DFT results

orthorhombic CBrN (No. 59), (010) in-plane biaxial strain of +0.8% by optB88-vdW => calculated smallest valence-to-conduction band gap at the same k-point 4.989 eV
orthorhombic CSe2 (No. 60) by HSE06+D3(BJ) => calculated smallest valence-to-conduction band gap at the same k-point 2.936 eV
hexagonal BaAl2Ga2O7 (No. 176), under 3 GPa by TASK => calculated smallest valence-to-conduction band gap at the same k-point 6.570 eV
C5RuSe5 (C2/c) by GW (G₀W₀@r2SCAN) => calculated smallest valence-to-conduction band gap at the same k-point 2.305 eV
orthorhombic C4H6I2N2Zn (No. 63), under 4 GPa by r2SCAN+D3(BJ) => calculated smallest valence-to-conduction band gap at the same k-point 3.749 eV
tetragonal ThS2 (No. 129) by AM05 => calculated smallest valence-to-conduction band gap at the same k-point 0.465 eV
monoclinic CuBiO2 (No. 11), (001) in-plane biaxial strain of -0.75% by PBE0 => calculated smallest valence-to-conduction band gap at the same k-point 2.858 eV
rhombohedral NaAlSnPbO6 (No. 146) by DFT-r2SCAN => calculated smallest valence-to-conduction band gap at the same k-point 1.483 eV
orthorhombic CSi5 (No. 21), (010) in-plane biaxial strain of +1.5% by M05-2X => calculated smallest valence-to-conduction band gap at the same k-point 2.558 eV
rhombohedral KNaSr2Cl6 (No. 146), uniaxial strain ε = +2.25% along [11-20] by HSEsol => calculated smallest valence-to-conduction band gap at the same k-point 6.462 eV
triclinic Pb4H6Cl10Si4 (No. 2), uniaxial strain ε = -2.4% along [100] by HSE06+D3(BJ) => calculated smallest valence-to-conduction band gap at the same k-point 3.059 eV, harmonic mean of the directional hole effective masses 5.028 m₀
orthorhombic Zr3HfO8 (No. 25) by DFT-HSE06 => calculated smallest valence-to-conduction band gap at the same k-point 5.907 eV
C6H12N4O8Sn (P-1) by HSE06+D3(BJ) => calculated smallest valence-to-conduction band gap at the same k-point 4.113 eV
tetragonal Cu2SrSnSe4 (No. 121) by GW (G₀W₀@HSE06) => calculated smallest valence-to-conduction band gap at the same k-point 1.508 eV
tetragonal Sr2CdH6 (No. 139), in the Ba2CdH6 lattice by SCAN+rVV10 => calculated smallest valence-to-conduction band gap at the same k-point 2.908 eV
ScBiS3 (R3c), -1% biaxial strain in the (0001) plane by B3LYP => calculated smallest valence-to-conduction band gap at the same k-point 2.815 eV